Formula & Space group & Method & Result & observed \\
\hline
Sr3YRhO6 & R-3c & DFT (r2SCAN) & calculated minimum direct band gap 2.69 eV & - \\
Mg2SnSe4 & I-4 & HSE06+D3 & calculated minimum direct band gap 2.43 eV; calculated density 4.36 g/cm3; formation energy ΔE_cp relative to the most competing phases 96 meV/atom & - \\
SiAs2 & Pbam & HSE06+D3 & calculated minimum direct band gap 1.29 eV; calculated density 4.63 g/cm3; formation energy ΔE_cp relative to the most competing phases -21 meV/atom & density 4.3 g/cm³ \\
orthorhombic As2O5 & - & DFT (r2SCAN) & calculated minimum direct band gap 2.51 eV & - \\
Mg2ZnCl6 & I-42d & DFT (r2SCAN) & calculated minimum direct band gap 5.53 eV & - \\
Na2ZrCl6 & R-3 & hybrid DFT (HSE06) & calculated minimum direct band gap 4.94 eV & - \\
KBeSb & P63/mmc & hybrid DFT (HSE06) & calculated minimum direct band gap 1.84 eV & - \\
brownmillerite Sr2In2O5 & Ima2 & DFT (r2SCAN) & calculated minimum direct band gap 1.47 eV & - \\
K3ZnAlO4 & I222 & DFT (r2SCAN) & calculated minimum direct band gap 3.18 eV & - \\
Cs5Mo4O13(OH)3 & R3 & DFT (r2SCAN) & calculated minimum direct band gap 4.90 eV & - \\
Li2MgCl4 & Imma & hybrid DFT (HSE06) & calculated minimum direct band gap 6.92 eV & - \\
Ba3Ag4S5 & P63/mmc & hybrid DFT (HSE06) & calculated minimum direct band gap 1.97 eV & - \\